Simulation summary

## Sc-doped orthorhombic Pbcn Hf0.75Zr0.25O2 with 6.25% of cation sites doped and charge-compensating O vacancies on 1.56% of O sites, stress-free, Hf23Zr7Sc2O63 SQS supercell, one configuration
GGA-PBEsol results
remark: not checked against measurements
short lattice constant of the pseudocubic cell: 4.941 Å
middle pseudocubic lattice parameter: 5.194 Å
long-axis lattice parameter of the pseudocubic cell: 5.664 Å

## antipolar orthorhombic ZrO2 (space group Pbca) with an anion-site N fraction of 3.12% and a compensating O-site vacancy fraction of 1.56%, sharing the in-plane lattice of the polar phase's (001) film at +2% biaxial strain, in the orientation where its own energy is lowest, Zr32O61N2 computational cell
r2SCAN+rVV10 results
remark: not checked against measurements
short lattice constant of the pseudocubic cell: 4.965 Å
middle pseudocubic lattice parameter: 5.166 Å
long-axis lattice parameter of the pseudocubic cell: 5.372 Å

## polar Pca2₁ HfO2 containing Gd on 6.25% of cation sites together with compensating O-site vacancies on 1.56% of O sites, in-plane lattice fixed to the polar phase's (111) plane at -1% biaxial strain, most stable orientation of this phase, one Hf30Gd2O63 special quasirandom structure
GGA-PBEsol results
remark: not checked against measurements
short lattice constant of the pseudocubic cell: 5.020 Å
middle pseudocubic lattice parameter: 5.067 Å
long-axis lattice parameter of the pseudocubic cell: 5.219 Å

## tetragonal P42/nmc HfO2 with La and W substituting 6.25% and 3.12% of the cations, respectively, stress-free, Hf29La2WO64 SQS supercell, one configuration
HSE results
remark: not checked against measurements; the tetragonal cell is distorted, and is tetragonal only on average
short lattice constant of the pseudocubic cell: 5.101 Å
middle pseudocubic lattice parameter: 5.114 Å
long-axis lattice parameter of the pseudocubic cell: 5.238 Å

## antipolar orthorhombic (Pbca) Hf0.5Zr0.5O2 with Gd on 12.5% of the cation sites and compensating vacancies on 3.12% of the O sites, clamped to the polar phase's (001) plane at -2% biaxial strain, in its own lowest orientation, one quasi-random Hf14Zr14Gd4O62 cell
DFT-LDA results
remark: not checked against measurements
short lattice constant of the pseudocubic cell: 4.943 Å
middle pseudocubic lattice parameter: 5.102 Å
long-axis lattice parameter of the pseudocubic cell: 5.248 Å

## lutetium-doped Hf0.5Zr0.5O2, antipolar orthorhombic phase (Pbca), 6.25% of cation sites doped, 1.56% of oxygen sites vacant as compensation, in-plane lattice fixed to the polar phase's (001) plane at -2% biaxial strain, most stable orientation of this phase, one Hf15Zr15Lu2O63 special quasirandom structure
r²SCAN results
remark: not checked against measurements
short lattice constant of the pseudocubic cell: 4.960 Å
middle pseudocubic lattice parameter: 5.166 Å
long-axis lattice parameter of the pseudocubic cell: 5.268 Å

## Al-V co-doped Pbcn HfO2 (6.25 cat.% Al, 6.25 cat.% V), stress-free, Hf28Al2V2O64 SQS supercell, one configuration
r²SCAN results
remark: not checked against measurements
short lattice constant of the pseudocubic cell: 4.855 Å
middle pseudocubic lattice parameter: 5.158 Å
long-axis lattice parameter of the pseudocubic cell: 5.685 Å

## polar orthorhombic (Pca21) ZrO2 with La on 6.25% of the cation sites and Nb on 6.25% of the cation sites, clamped to the polar phase's (001) plane at 0% biaxial strain, in its own lowest orientation, one quasi-random Zr28La2Nb2O64 cell
GGA-PBEsol results
remark: not checked against measurements
short lattice constant of the pseudocubic cell: 5.086 Å
middle pseudocubic lattice parameter: 5.105 Å
long-axis lattice parameter of the pseudocubic cell: 5.278 Å

## tetragonal (P42/nmc) ZrO2 with Al on 12.5% of the cation sites and compensating vacancies on 3.12% of the O sites, clamped to the polar phase's (001) plane at +2% biaxial strain, in its own lowest orientation, one quasi-random Zr28Al4O62 cell
r2SCAN+rVV10 results
remark: not checked against measurements; the tetragonal cell is distorted, and is tetragonal only on average
short lattice constant of the pseudocubic cell: 5.007 Å
middle pseudocubic lattice parameter: 5.127 Å
long-axis lattice parameter of the pseudocubic cell: 5.348 Å

## antipolar orthorhombic (Pbca) HfO2 with La on 9.38% of the cation sites and V on 9.38% of the cation sites, stress-free, one quasi-random Hf26La3V3O64 cell
DFT-LDA results
remark: not checked against measurements
short lattice constant of the pseudocubic cell: 4.978 Å
middle pseudocubic lattice parameter: 5.033 Å
long-axis lattice parameter of the pseudocubic cell: 5.189 Å

## C-doped m-HfO2 (P21/c), 1.56% of anion sites substituted, with 1.56% compensating O vacancies, Hf32CO62 cell at its equilibrium lattice parameters
DFT-LDA results
remark: not checked against measurements
short lattice constant of the pseudocubic cell: 5.059 Å
middle pseudocubic lattice parameter: 5.140 Å
long-axis lattice parameter of the pseudocubic cell: 5.232 Å

## ZrO2 in the monoclinic P21/c phase, Y substituting on 6.25% of cation sites and H on 3.12% of anion sites, stress-free, Zr30Y2O62H2 SQS supercell, one configuration
DFT-LDA results
remark: not checked against measurements
short lattice constant of the pseudocubic cell: 5.109 Å
middle pseudocubic lattice parameter: 5.177 Å
long-axis lattice parameter of the pseudocubic cell: 5.265 Å

## polar Pca2₁ HfO2 containing La on 6.25% of cation sites together with compensating O-site vacancies on 1.56% of O sites, in-plane lattice fixed to the polar phase's (001) plane at +1% biaxial strain, most stable orientation of this phase, one Hf30La2O63 special quasirandom structure
r2SCAN+rVV10 results
remark: not checked against measurements
short lattice constant of the pseudocubic cell: 5.024 Å
middle pseudocubic lattice parameter: 5.094 Å
long-axis lattice parameter of the pseudocubic cell: 5.316 Å